First-principles data

Q: What does r²SCAN+rVV10 give for an interstitial Si atom (Si_{i}) in alpha-GeTe (remark: this charge state isn't settled)?
A: The distance from the Si atom to its nearest neighbour, Ge (charge +4) is 2.32 Å, the distance from the Si atom to its nearest neighbour, Te (charge +1) is 2.48 Å, the distance from the Si atom to its nearest neighbour, Te (charge -1) is 2.44 Å and the distance from the Si atom to its nearest neighbour, Te (charge -2) is 2.44 Å.